Computed values

ZrFeC2 (P4/nmm, tetragonal) by rVV10 => elastic constant C33 485.2 GPa, elastic constant C44 86.30 GPa, Poisson's ratio (Hill average) 0.293, longitudinal speed of sound in a polycrystal 7.616 km/s, transverse speed of sound in a polycrystal 4.124 km/s, elastic Debye temperature 626.4 K
Sr2PtGe (R3m, rhombohedral) by hybrid DFT (HSE06) => elastic constant C33 23.01 GPa, elastic constant C44 2.67 GPa, Poisson's ratio (Hill average) 0.301
SrLiP (P63/mmc, hexagonal), on the lattice of SrLiAs by DFT (r2SCAN) => elastic constant C33 64.63 GPa, elastic constant C44 32.77 GPa, Poisson's ratio (Hill average) 0.147, longitudinal speed of sound in a polycrystal 5.218 km/s, transverse speed of sound in a polycrystal 3.355 km/s, elastic Debye temperature 381.1 K
Ba2SrTlO (P4/mmm, tetragonal) by DFT (PBEsol) => elastic constant C33 65.61 GPa, elastic constant C44 25.36 GPa, Poisson's ratio (Hill average) 0.259, longitudinal speed of sound in a polycrystal 3.212 km/s, transverse speed of sound in a polycrystal 1.832 km/s, elastic Debye temperature 194.5 K
Sc3Sb2Te (P-3m1, trigonal) by hybrid DFT (HSE06) => elastic constant C33 109.5 GPa, elastic constant C44 55.82 GPa, Poisson's ratio (Hill average) 0.246, longitudinal speed of sound in a polycrystal 4.778 km/s, transverse speed of sound in a polycrystal 2.772 km/s, elastic Debye temperature 312.3 K
CaRhPdGe2 (I-4m2) by DFT (PBEsol) => elastic constant C33 167.4 GPa, elastic constant C44 50.85 GPa, Poisson's ratio (Hill average) 0.326, longitudinal speed of sound in a polycrystal 4.720 km/s, transverse speed of sound in a polycrystal 2.396 km/s, elastic Debye temperature 306.1 K
ZrNiAgSi2 (I-4m2) by hybrid DFT (HSE06) => elastic constant C33 260.5 GPa, elastic constant C44 79.07 GPa, Poisson's ratio (Hill average) 0.299, longitudinal speed of sound in a polycrystal 6.069 km/s, transverse speed of sound in a polycrystal 3.249 km/s, elastic Debye temperature 436.6 K
Hf2TaMoS8 (P3m1, trigonal) by rVV10 => elastic constant C33 50.53 GPa, elastic constant C44 13.75 GPa, Poisson's ratio (Hill average) 0.229
Cu2NiSn (P4/nmm, tetragonal) by DFT (PBEsol) => elastic constant C33 168.6 GPa, elastic constant C44 74.79 GPa, Poisson's ratio (Hill average) 0.374, longitudinal speed of sound in a polycrystal 4.645 km/s, transverse speed of sound in a polycrystal 2.083 km/s, elastic Debye temperature 295.3 K
Sr3Ta2TiO9 (P-3m1, trigonal) by PBEsol+D3(BJ)-ATM => elastic constant C33 297.1 GPa, elastic constant C44 126.4 GPa, Poisson's ratio (Hill average) 0.281, longitudinal speed of sound in a polycrystal 6.726 km/s, transverse speed of sound in a polycrystal 3.713 km/s, elastic Debye temperature 532.0 K
MoPt2Al4 (R-3m, rhombohedral) by DFT (PBEsol) => elastic constant C33 271.9 GPa, elastic constant C44 67.44 GPa, highest zone-centre vibration of the computed cell 369.5 cm⁻¹, Poisson's ratio (Hill average) 0.309, longitudinal speed of sound in a polycrystal 5.419 km/s, transverse speed of sound in a polycrystal 2.849 km/s
Rh4NiAl5 (P4/mmm, tetragonal) by DFT (PBEsol) => elastic constant C33 272.4 GPa, elastic constant C44 123.4 GPa, Poisson's ratio (Hill average) 0.297, longitudinal speed of sound in a polycrystal 6.519 km/s, transverse speed of sound in a polycrystal 3.500 km/s, elastic Debye temperature 496.6 K
ordered Na0.5Li0.5VS2 (P-3m1, trigonal), on the lattice of NaLiTa2S4 by DFT (PBEsol) => elastic constant C33 113.6 GPa, elastic constant C44 34.90 GPa, Poisson's ratio (Hill average) 0.191, longitudinal speed of sound in a polycrystal 5.992 km/s, transverse speed of sound in a polycrystal 3.702 km/s, elastic Debye temperature 478.8 K
ordered Zr0.5Ti0.5SnSe (P4mm, tetragonal) by SOGGA => elastic constant C33 223.0 GPa, elastic constant C44 27.32 GPa, Poisson's ratio (Hill average) 0.303
Sc4ZrLi5 (P4/mmm) by DFT (PBEsol) => elastic constant C33 54.00 GPa, elastic constant C44 33.25 GPa, Poisson's ratio (Hill average) 0.275, longitudinal speed of sound in a polycrystal 5.258 km/s, transverse speed of sound in a polycrystal 2.927 km/s, elastic Debye temperature 357.3 K
Ti3Fe2Pt (P4/mmm, tetragonal) by DFT (r2SCAN) => elastic constant C33 343.1 GPa, elastic constant C44 73.86 GPa, Poisson's ratio (Hill average) 0.312, longitudinal speed of sound in a polycrystal 5.942 km/s, transverse speed of sound in a polycrystal 3.104 km/s, elastic Debye temperature 432.6 K